DFT results

## TiGeO₄ (Cmcm, No. 63), V_O
r2SCAN, against HSE06's band edges results
donor ionization energy: 0.32 eV

## Be2TeSe (I-42d), As on Se's site
r2SCAN+rVV10, against HSE06's band edges results
donor ionization energy: 2.88 eV
acceptor ionisation energy (E_A − E_V): 0.54 eV
depth ΔE of the deepest defect level from the closer of E_c and E_v: 0.54 eV

## Mg3Zn2O5 (I4/mmm), Cu on Mg's site
r2SCAN, against HSE06's band edges results
donor ionization energy: 2.71 eV
acceptor ionisation energy (E_A − E_V): 2.88 eV
energy depth of the deepest Cu-related level: 1.29 eV

## pseudowollastonite-type BaGeO₃ (C2/c, No. 15), Hᵢ
r2SCAN, against HSE06's band edges results
donor ionization energy: 1.44 eV
acceptor ionisation energy (E_A − E_V): 3.98 eV
depth ΔE of the deepest defect level from the closer of E_c and E_v: 1.44 eV
formation energy of interstitial H⁺ with the Fermi level at the valence band maximum (H₂ gas reference): -2.33 eV

## Zn₄Ga₃Al₅O₁₆ (R32, No. 155), Auᵢ
a hydrogen-like model (on r2SCAN's band mass) results
remark: a hydrogen-like estimate
donor ionization energy: 0.05 eV

## LiYS2 (R-3m), P on S's site
r2SCAN+rVV10, against HSE06's band edges results
donor ionization energy: 2.21 eV
acceptor transition level of the dopant relative to the valence-band maximum: 1.12 eV
depth ΔE of the deepest defect level from the closer of E_c and E_v: 1.12 eV

## Li₇GaNb₈O₁₆ (P3̄m1, No. 164), Hᵢ
r2SCAN, against HSE06's band edges results
donor ionization energy: 1.19 eV
acceptor ionisation energy (E_A − E_V): 0.75 eV
depth ΔE of the deepest defect level from the closer of E_c and E_v: 0.75 eV

## BeAl₂O₄ (Fd3̄m, No. 227), N_O
r2SCAN, against HSE06's band edges results
donor ionization energy: 6.79 eV
acceptor ionisation energy (E_A − E_V): 2.93 eV
energy depth of the deepest N-related level: 2.93 eV